Q: What does r2SCAN meta-GGA give for CoRh2InB (space group P4/mmm)?
A: The net magnetic moment is 0.0 μB per atom.

Task: estimate the r2SCAN meta-GGA result for EuMgGe (space group Pnma).
Answer: nearest neighbours (Mg–Ge) 2.77 Å and nearest neighbours (Eu–Ge) 3.17 Å

Q: What does r2SCAN meta-GGA give for NiCuGa (space group Cm)?
A: The nearest neighbours (Ni–Ga) is 2.41 Å, the nearest neighbours (Cu–Ga) is 2.44 Å and the nearest neighbours (Cu–Cu) is 2.47 Å.

Q: What does r2SCAN meta-GGA give for Na3Sr2PaO6 (space group C2/m)?
A: The hole mass (at 7° from [101]) is 2.3 m_e, the hole mass (along b) is 5.1 m_e and the hole mass (at 4° from [10−1]) is 8.1 m_e.

Task: estimate the r2SCAN+rVV10 result for NpH2Br6 (space group Pnnm).
Answer: electrons per atom (filled shells, Np 6d) 2.2, electrons per atom (filled shells, Np 5f) 3.9, band centre from the valence band top (filled shells, Np 5f) -0.74 eV, electrons per atom (filled shells, H 1s) 0.6, band centre from the valence band top (filled shells, H 1s) -5.59 eV and electrons per atom (filled shells, Br 4p) 5.2

Task: estimate the r2SCAN meta-GGA result for InGa2 (space group I4/mmm) (remark: elastically unstable).
Answer: elastic constant (C11) 60.3 GPa, elastic constant (C12) 53.5 GPa, elastic constant (C13) 42.4 GPa, elastic constant (C33) 63.3 GPa, elastic constant (C44) 3.8 GPa and elastic constant (C66) -2.8 GPa

Q: What does r2SCAN meta-GGA give for Mg3RhPd2In3 (space group P-62m)?
A: The formation energy is -0.5 eV per atom.

Q: What does r2SCAN meta-GGA give for Eu3UO7 (space group P-1)?
A: The formation energy is -3.4 eV per atom.

Task: estimate the r2SCAN+rVV10 result for TaNbS4 (space group Pm).
Answer: gap slope with pressure -25.6 meV/GPa, computed gap slope with log volume 0.94 eV, computed least direct gap slope with log volume 0.49 eV, log moment slope with log volume 0.51 and hydrostatic bulk modulus 36.8 GPa

Q: What does r2SCAN meta-GGA give for Ca2RhSbO6 (space group P21/c)?
A: The mean Bader basin volume (Ca) is 11.2 Å³, the mean Bader basin volume (Rh) is 12.0 Å³, the mean Bader basin volume (Sb) is 8.9 Å³ and the mean Bader basin volume (O) is 12.4 Å³.

Task: estimate the r2SCAN meta-GGA result for RbK2Tb(PO4)2 (space group P-3m1) (remark: 4f levels left out).
Answer: computed band gap 5.7 eV

Q: What does r2SCAN meta-GGA give for Ca2Rh3AlSi4 (space group P-4m2)?
A: The electrons per atom (filled shells, Rh 4d) is 8.5, the band centre from the Fermi level (filled shells, Rh 4d) is -3.09 eV, the electrons per atom (filled shells, Al 3p) is 2.3, the band centre from the Fermi level (filled shells, Al 3p) is -4.31 eV, the electrons per atom (filled shells, Si 3p) is 3.0 and the band centre from the Fermi level (filled shells, Si 3p) is -3.54 eV.

Task: estimate the r2SCAN+rVV10 shifted to the HSE06 gap result for C28H22N2O18Sm2 (space group P-1).
Answer: refractive index at 589 nm (at 18° from b) 1.67, refractive index at 589 nm (at 42° from a) 1.83 and refractive index at 589 nm (at 50° from c) 2.07

Q: What does r2SCAN meta-GGA give for Mn5SiB2 (space group I4/mcm)?
A: The states at the Fermi level is 0.52 per eV per atom.

Q: What does r2SCAN meta-GGA give for Mg3InSn (space group P21/m)?
A: The electrons per atom (filled shells, In 5s) is 1.6, the band centre from the Fermi level (filled shells, In 5s) is -5.49 eV, the electrons per atom (filled shells, In 5p) is 3.1, the band centre from the Fermi level (filled shells, In 5p) is -2.73 eV, the electrons per atom (filled shells, Sn 5s) is 1.8 and the band centre from the Fermi level (filled shells, Sn 5s) is -7.08 eV.

Task: estimate the r2SCAN meta-GGA result for Ta3Nb4Mo2 (space group C2/m).
Answer: interband ε2 (3 eV) 19 and interband ε2 (5 eV) 21

Task: estimate the r2SCAN meta-GGA result for CsNaV2O6 (space group C2/c).
Answer: hole mass (along b) 8.1 m_e, hole mass (at 10° from a) 19 m_e and hole mass (at 10° from the normal to the ab plane) 29 m_e

Q: What does r2SCAN meta-GGA give for CuGa (space group C2/m)?
A: The states at the Fermi level is 0.23 per eV per atom.

Task: estimate the r2SCAN meta-GGA result for Ca2Pd5Cu5 (space group Pmmm).
Answer: volume 16 Å³ per atom

Task: estimate the r2SCAN meta-GGA result for CuFeCr4Se4S4 (space group F-43m).
Answer: mean spins with what they induce (Fe) 4.35 μB and mean spins with what they induce (Cr) 2.84 μB

Task: estimate the r2SCAN+rVV10 result for Tl2MgGeSe4 (space group I-42m).
Answer: elastic constant (C11) 50.1 GPa, elastic constant (C12) 19.8 GPa, elastic constant (C13) 18.8 GPa, elastic constant (C33) 82.7 GPa, elastic constant (C44) 13.1 GPa and elastic constant (C66) 11.0 GPa

Task: estimate the r2SCAN meta-GGA result for BiSF (space group P63/mmc).
Answer: electrons per atom (filled shells, Bi 6s) 1.9, band centre from the valence band top (filled shells, Bi 6s) -9.48 eV, electrons per atom (filled shells, Bi 6p) 1.5, band centre from the valence band top (filled shells, Bi 6p) -3.65 eV, electrons per atom (filled shells, S 3p) 4.7 and band centre from the valence band top (filled shells, S 3p) -1.93 eV

Q: What does r2SCAN meta-GGA give for Zr4CuN2 (space group Cmcm)?
A: The shear modulus is 104 GPa, the Young's modulus is 261 GPa, the Poisson ratio is 0.26, the density is 7.08 g/cm³, the hydrostatic bulk modulus is 180 GPa and the universal anisotropy index is 0.10.

Q: What does r2SCAN+rVV10 give for C8H6Cl4CuN4 (space group P21/c)?
A: The gap slope with pressure is -20.1 meV/GPa, the computed gap slope with log volume is 0.32 eV, the computed least direct gap slope with log volume is 0.31 eV, the log moment slope with log volume is 0.07 and the hydrostatic bulk modulus is 16.1 GPa.

Task: estimate the HSE06 hybrid DFT result for C10H12ClNO2 (space group P-1).
Answer: computed band gap 4.2 eV

Task: estimate the r2SCAN+rVV10 result for SbBrO2F6 (space group P2/c).
Answer: field gradient Vzz (Sb) 1.28 ×10²¹ V/m², field gradient's asymmetry (Sb) 0.64, quadrupole coupling size (Sb) 16.8 MHz, highest NQR line (Sb) 4.72 MHz, field gradient Vzz (Br) -30.6 ×10²¹ V/m² and field gradient's asymmetry (Br) 0.42

Q: What does HSE06 hybrid DFT give for TlMnScF6 (space group P312)?
A: The computed least direct gap is 5.56 eV and the computed band gap with spin-orbit coupling is 5.21 eV.

Task: estimate the HSE06 hybrid DFT result for RbNaY2Cl8 (space group P2/m).
Answer: computed band gap 5.5 eV

Q: What does r2SCAN+rVV10 shifted to the HSE06 gap give for InAl2As3 (space group Cc)?
A: The refractive index at long wavelengths is 2.99, the electronic permittivity is 8.94, the refractive index at 589 nm is 3.44, the birefringence at long wavelengths is 0.025, the birefringence at 589 nm is 0.044 and the onset of direct absorption at 1 per μm is 2.10 eV.

Q: What does r2SCAN meta-GGA give for EuZn2Sn2 (space group P4/nmm)?
A: The plasma frequency is 4.19 eV, the rms Fermi velocity is 8.39 ×10⁵ m/s, the resistivity times mean free path is 26.0 ×10⁻¹⁶ Ω m², the lowest plasma frequency is 1.07 eV, the highest plasma frequency is 5.07 eV and the resistivity times mean free path along best axis is 18.0 ×10⁻¹⁶ Ω m².

Q: What does r2SCAN meta-GGA give for Nb2Ni9Au (space group P4/mmm)?
A: The reflectance (450 nm) is 65 %, the reflectance (550 nm) is 62 %, the reflectance (633 nm) is 65 % and the reflectance (650 nm) is 65 %.

Task: estimate the r2SCAN meta-GGA result for SrNi5P3 (space group Cmcm).
Answer: absorption of a small sphere in water (400 to 700 nm) 23 μm²/μm³ and absorption of a small sphere in water (700 to 1350 nm) 5.8 μm²/μm³